r2SCAN+rVV10 predicts that the reaction In-O + H2 → In-H + H-O of one molecule with one In-O bond in InGaZnO4 (amorphous) (representative In–O bond of 2.19 Å, attacked In 6-coordinated by O, leaving O bonded to 4 In at 108°, 112° and 139° to the bond, product state) (remark: a learned potential made the glass; other bonds change too; reducing the cations instead may be far more favourable) has a Bader effective charge of the In being attacked of 1.71 e, an AIM charge on the departing oxygen atom of -1.30 e, a Bader charge q of the attacking H from the incoming molecule of -0.34 e and a Bader effective charge of the H atom that undergoes transfer of 0.57 e.